HSE06 hybrid DFT run on cubic diamond (carbon), Ni substitutional, defect charge -1, spin magnetic moment 3 μB (remark: its small supercell probably lowers the symmetry; from a small supercell, whose images affect the defect strongly) finished: separation between the nickel atom and each of its 4 nearest carbon atoms = 1.75 Å, stretching force constant between nickel and each of its 4 nearest carbon atoms = 24.5 eV/Å²
HSE06 hybrid DFT run on 4H-silicon carbide, Ni replacing Si, 4H structure, defect on Si_h with net charge -1 and 3 unpaired electrons (remark: its small supercell probably lowers the symmetry; from a small supercell, whose images affect the defect strongly) finished: separation between the nickel atom and each of its 3 nearest carbon atoms = 1.96 Å, stretching force constant between nickel and each of its 3 nearest carbon atoms = 7.3 eV/Å², Ni–C distance (4th nearest C atom) = 1.98 Å, bond-stretching force constant k between Ni and its 4th closest C atom = 7.1 eV/Å²